Simulation summary

OH-terminated α-cristobalite SiO2(101) with 4.9 single Si-OH groups per nm², band of the symmetric C-H stretch of CH3 bonded to N (4 modes per cell) at the reacting site after the step O-Mo(NMe2)3* → O-MoH(NMe2)2* + MeN=CH2 (earlier: Mo(NMe2)4 binds at O-H and loses NMe2 as HNMe2), 1.6 nm² per periodic cell by r²SCAN+rVV10 (remark: the product may have lower forms) -> average length of the stretching bonds 1.097 Å, axial component of the bond's Cartesian interatomic force constant 28.7 eV/Å²